formula, space group, case, method, remark, substitution energy [eV]
PtY5Te4, "Fmmm, orthorhombic", "Lu_Y (next to 6 Te), 1 of 15 replaced", PBEsol, -, 0.49
Cd2Mg2S3Te, "P3m1, trigonal", "Sb_Te, 1 of 4 replaced", vdW-DF-cx, doubtful: it includes the strain energy of another functional's geometry, 1.21
Fe6SnSi, P4/mmm, "Sb substituting for Sn, 1 in 4", r²SCAN, doubtful: it includes the strain energy of another functional's geometry, 0.07
Ga2AuPd2, "P4/mbm, tetragonal", "Cd_Au, 1 of 6 replaced", r2SCAN+SOC, doubtful: it includes the strain energy of another functional's geometry, -0.21
InIr2Nb2, "P4/mbm, tetragonal", "Ge_In, 1 of 6 replaced", r²SCAN, -, 0.64
AgCoY2, "P4/mmm, tetragonal", "Ni_Co, 1 of 8 replaced", PET-OMat-S (machine-learned potential), -, -0.43
Ga2TaTi3N2, "P3m1, trigonal", "Sn_Ti (site 2 of 3), 1 of 12 replaced", r²SCAN, -, 4.62
Na2LiTaS4, P-42m, "Mo substituting for Ta, 1 in 4", MACE-MPA-0 (machine-learned potential), -, 2.19
CoCa2C2N2, "C2/c, monoclinic", "Cu_Co, 1 of 4 replaced", AM05, doubtful: it includes the strain energy of another functional's geometry, 1.81
GaZnScO4, "Imma, orthorhombic", "Mg_Ga, 1 of 4 replaced", r²SCAN, -, 0.44
vysotskite (PdS), "P4_2/m, tetragonal", "Zr_Pd (site 3 of 3), 1 of 16 replaced", r²SCAN, -, -2.36
Ca6S5, "C2/m, monoclinic", "Sb_S (site 3 of 3), 1 of 15 replaced", r²SCAN, -, 2.97
X1-Lu2SiO5, -, "S_O (site 2 of 5), 1 of 20 replaced", PBEsol, -, 3.48
Sc5SbTe4, I4/m, "Br substituting for Te, 1 in 12", PBEsol, -, 0.50
Ti2NiB2, P4/mbm, "Fe substituting for Ni, 1 in 8", HSE06, -, 0.88
InAg5, "R3m, rhombohedral", "Mg_In, 1 of 4 replaced", PET-MAD-S 1.6 (machine-learned potential), -, -0.75